| compound | method | remark | result |
|---|---|---|---|
| BeTe(110) deposited on Si(110), fit 3 | r2SCAN+rVV10 with HSE06 band edges | - | band offset VBM(BeTe) − VBM(Si) -0.315 eV; band offset CBM(BeTe) − CBM(Si) 0.953 eV |
| Ba$_3$P$_4$(010) deposited on KErS$_2$(0001), fit 2 | r2SCAN+rVV10 with HSE06 band edges | 4f levels left out | band offset VBM(Ba$_3$P$_4$) − VBM(KErS$_2$) 1.33 eV; band offset CBM(Ba$_3$P$_4$) − CBM(KErS$_2$) -0.801 eV |
| P4/nmm PbClF(001) on P42/mnm MgF2(100) | r2SCAN+rVV10 with HSE06 band edges | - | band offset VBM(PbClF) − VBM(MgF$_2$) 3.25 eV; band offset CBM(PbClF) − CBM(MgF$_2$) -2.10 eV |
| P21/m PbTi3O7(001) on P63/mmc WSe2(0001) | r2SCAN+rVV10 with HSE06 band edges | - | band offset VBM(PbTi$_3$O$_7$) − VBM(WSe$_2$) -1.93 eV; band offset CBM(PbTi$_3$O$_7$) − CBM(WSe$_2$) -0.0619 eV |
| BaS(100) deposited on Ge(100) | r2SCAN+rVV10 with HSE06 band edges | - | band offset VBM(BaS) − VBM(Ge) -1.79 eV; band offset CBM(BaS) − CBM(Ge) 0.605 eV |
| LiB$_3$O$_5$(100) deposited on cubic CdS(110) | r2SCAN+rVV10 with HSE06 band edges | - | band offset VBM(LiB$_3$O$_5$) − VBM(CdS) -4.49 eV; band offset CBM(LiB$_3$O$_5$) − CBM(CdS) 1.82 eV |
| BaCu$_2$O$_2$(001) deposited on monoclinic Al$_2$O$_3$(100) | r2SCAN+rVV10 with HSE06 band edges | - | band offset VBM(BaCu$_2$O$_2$) − VBM(Al$_2$O$_3$) 2.38 eV; band offset CBM(BaCu$_2$O$_2$) − CBM(Al$_2$O$_3$) -1.68 eV |
| MgF$_2$(110) deposited on Ba$_2$ZnBi$_2$(011), fit 2 | r2SCAN+rVV10 with HSE06 band edges | - | band offset VBM(MgF$_2$) − VBM(Ba$_2$ZnBi$_2$) -7.92 eV; band offset CBM(MgF$_2$) − CBM(Ba$_2$ZnBi$_2$) 1.68 eV |